formula; symmetry; case; method; depth of the deepest anion vacancy level from the nearest band edge (HSE06) [eV]; EC − ED (HSE06) [eV]
cesium telluride; #62; vacancy on the tellurium sublattice; the study of a defect in HSE06 (with r2SCAN+rVV10's lattice and size correction); 1.25; 0.36